First-principles data

atomic nitrogen occupying a subsurface interstice of the stepped Ir(211) facet, nitrogen overlayer of 9.6 atoms/nm² (7 per cell), most loosely bound atom at its most stable interstitial site 2.15–4.3 Å deep, others left adsorbed
functional: rev-vdW-DF2
vertical offset of N above the highest atoms of the clean substrate: -2.93 Å
shortest d(N–Ir): 1.93 Å
distance d_N–N to the nearest neighbouring N of the overlayer: 4.35 Å
Bader charge of the nitrogen atom: -0.81 e